LDA run on rhombohedral Ni3Ru2Ta2Si8 (R3m, #160), +1% biaxial strain in the (0001) plane finished: density of states within about 0.4 eV of the Fermi level = 0.482 states/eV per atom
PBEsol run on trigonal Ta2Hf3Se8Te2 (P3m1, #156), at 2 GPa finished: density of states within about 0.4 eV of the Fermi level = 0.380 states/eV per atom
PBE+D3(BJ) run on monoclinic CdCu5O6 (Cm, #8) finished: density of states within about 0.4 eV of the Fermi level = 0.509 states/eV per atom
PBE run on monoclinic SiMo4Ge7 (Pm, #6), +0.5% biaxial strain in the (001) plane finished: density of states within about 0.4 eV of the Fermi level = 0.149 states/eV per atom, energy relative to the unstrained cell = 0.795 meV/atom, mean in-plane stress, positive in tension = 1.634 GPa
r2SCAN run on orthorhombic Zr4Hf3N7 (Immm, #71) finished: density of states within about 0.4 eV of the Fermi level = 0.302 states/eV per atom
SCAN run on orthorhombic Ni5Co5TaCa (Cmm2, #35) finished: density of states within about 0.4 eV of the Fermi level = 0.935 states/eV per atom, spin polarisation near the Fermi level = -54.37 %, largest spin moment on one atom = 1.751 μB
PBEsol run on monoclinic MgGePb2N4 (C2, #5) finished: density of states within about 0.4 eV of the Fermi level = 0.212 states/eV per atom
PBEsol run on monoclinic Al2RhRu (Pm, #6) finished: density of states within about 0.4 eV of the Fermi level = 0.346 states/eV per atom, energy relative to the P2/m structure = -3.58 meV/atom
r2SCAN run on orthorhombic PbCdAs2 (Aem2, #39) finished: density of states within about 0.4 eV of the Fermi level = 0.134 states/eV per atom
PBEsol run on In (I4/mmm) finished: density of states within about 0.4 eV of the Fermi level = 0.465 states/eV per atom, highest zone-centre vibration of the computed cell = 97.30 cm⁻¹
MS2 run on Pd5CuSn6 (P-3m1), on the lattice of Au5CuSn6 finished: density of states within about 0.4 eV of the Fermi level = 0.464 states/eV per atom
GFN1-xTB (tight binding) run on Ge4Si5C5 (Cm) (remark: doubtful: it relaxed to a cell whose proportions differ from the given one's by over 8%) finished: density of states within about 0.4 eV of the Fermi level = 0.280 states/eV per atom
WC run on rhombohedral Mn4MgS6 (R-3, #148) finished: density of states within about 0.4 eV of the Fermi level = 0.540 states/eV per atom, spin polarisation near the Fermi level = -28.36 %, largest spin moment on one atom = 3.905 μB
LDA run on trigonal Sb4NI (P3m1, #156) (remark: doubtful) finished: density of states within about 0.4 eV of the Fermi level = 0.397 states/eV per atom
LAK run on tetragonal Zr2Ba3S4Te3 (I4mm, #107), at 6 GPa finished: density of states within about 0.4 eV of the Fermi level = 0.125 states/eV per atom
optB88-vdW run on trigonal Al3B5N8 (P3m1, #156) finished: density of states within about 0.4 eV of the Fermi level = 0.167 states/eV per atom